Simulation summary

A neutral iridium vacancy (V(Ir)) in SrRu2IrGa4 (R-3m) (32-atom supercell, elemental reference states) was studied in DFT (PBEsol), where its defect formation enthalpy ΔH_f equals 0.89 eV.
A neutral O interstitial in Cd2GeSe4 (I-4) (35-atom cell, from the pure elements) was studied in hybrid DFT (HSE06) (remark: doubtful: it includes the strain energy of another functional's geometry), where its defect formation enthalpy ΔH_f equals -0.31 eV.
Within r2SCAN+D3(BJ)-ATM, a neutral hafnium vacancy (V(Hf)) in ordered Hf0.5Ti0.5SiO4 (C222) (48-atom supercell, elemental reference states) is found to have a defect formation enthalpy ΔH_f of 15.72 eV.
A neutral ruthenium antisite on the aluminum site (Ru(Al)) (10-fold site) in RuPtAl4 (R-3m) (24-atom supercell, elemental reference states) was studied in MACE-MPA-0 (machine-learned potential), where its defect formation enthalpy ΔH_f equals 1.73 eV.
A neutral molybdenum antisite on the aluminum site (Mo(Al)) (next to 6 Al, 2 Cu, 2 Mo and 2 W) in ordered W0.5Mo1.5CuAl5 (Cmmm) (32-atom supercell, elemental reference states) was studied in hybrid DFT (HSE06) (remark: doubtful: it includes the strain energy of another functional's geometry), where its defect formation enthalpy ΔH_f equals 2.55 eV.
A neutral Ni vacancy in Ca2RhNiGe2 (P-4m2) (24-atom cell, from the pure elements) was studied in MACE-MPA-0 (machine-learned potential), where its defect formation enthalpy ΔH_f equals 1.13 eV.
Within HSE06+D3(BJ), a neutral S vacancy (site 2 of 2) in Pt5S4Se6 (P-3m1) (45-atom cell, from the pure elements) (remark: doubtful: it includes the strain energy of another functional's geometry) is found to have a defect formation enthalpy ΔH_f of 2.59 eV.
A neutral Zr vacancy (12-fold site) in Zr4O (Pm-3m) (40-atom cell, O-rich) was studied in MACE-MPA-0 (machine-learned potential), where its defect formation enthalpy ΔH_f equals 0.98 eV.
Within DFT-LDA, a neutral tellurium vacancy (V(Te)) (3-fold site) in LaZrTe3 (C2/m) (30-atom supercell, elemental reference states) (remark: doubtful: it includes the strain energy of another functional's geometry) is found to have a defect formation enthalpy ΔH_f of 3.83 eV.
Within DFT (PBEsol), neutral interstitial titanium (Ti(i)) in Ti7MoC4 (R3m) (24-atom supercell, elemental reference states) is found to have a defect formation enthalpy ΔH_f of 4.36 eV.
A neutral Ti vacancy (site 1 of 5) in Ti12PtIn3 (P4/mmm) (32-atom cell, from the pure elements) was studied in SG4 (remark: doubtful: it includes the strain energy of another functional's geometry), where its defect formation enthalpy ΔH_f equals 1.43 eV.
Within optPBE-vdW, a neutral copper vacancy (V(Cu)) in Rb2CuF5 (P4/mmm) (32-atom supercell, elemental reference states) (remark: doubtful: it includes the strain energy of another functional's geometry) is found to have a defect formation enthalpy ΔH_f of 6.42 eV.
A neutral indium antisite on the aluminum site (In(Al)) (next to 10 Al and 2 In) in InAl8 (I4/mmm) (Al-rich limit, 27-atom supercell) was studied in hybrid DFT (HSE06) (remark: doubtful: it includes the strain energy of another functional's geometry), where its defect formation enthalpy ΔH_f equals -0.03 eV.
A neutral Cu-on-Ca antisite (next to 6 Au and 2 Cu) in Ca6Au5Cu (C2/m) (36-atom cell, from the pure elements) was studied in optB88-vdW (remark: doubtful: it includes the strain energy of another functional's geometry), where its defect formation enthalpy ΔH_f equals 1.65 eV.
Within r2SCAN+D3(BJ), a neutral tellurium vacancy (V(Te)) (next to 2 Cd and 2 Mg) in ordered Mg0.4Cd0.6Se0.4Te0.6 (Imm2) (30-atom supercell, elemental reference states) (remark: doubtful: it includes the strain energy of another functional's geometry) is found to have a defect formation enthalpy ΔH_f of 3.23 eV.
A neutral Se interstitial in Cd4HgSSe4 (Imm2) (30-atom cell, from the pure elements) was studied in DFT-LDA (remark: doubtful: it includes the strain energy of another functional's geometry), where its defect formation enthalpy ΔH_f equals 1.17 eV.